Calculated properties

The reaction O-H* + Hf(NO3)4 → O-Hf(NO3)3* + HNO3 at a full inhibitor layer of butanethiol (bound by BuSH + OH* → C4H9S* + H2O; 3.3 per nm²), less one molecule per cell, on amorphous HfO₂ surface with an OH density of 6.7 nm⁻² (1.19 nm² cell) was studied in HSE06-D3(BJ)//r2SCAN+rVV10 (remark: not checked against measurements; one patch of a glass that a learned potential made), where its ΔE, separated reactants → separated products equals -0.66 eV.